r²SCAN predicts that TcRu3 (P63/mmc, hexagonal) has an imaginary part of the interband dielectric function at 0.5 eV of 157, an imaginary part of the interband dielectric function at 0.75 eV of 60, an imaginary part of the interband dielectric function at 1 eV of 42, an imaginary part of the interband dielectric function at 1.25 eV of 36, an imaginary part of the interband dielectric function at 1.5 eV of 35 and an imaginary part of the interband dielectric function at 2 eV of 50.